Within PBE, ZrSn3O8 in I-42m (remark: doubtful) is found to have a mean distance to the nearest neighbour of 2.041 Å and a lattice constant a of 5.106 Å.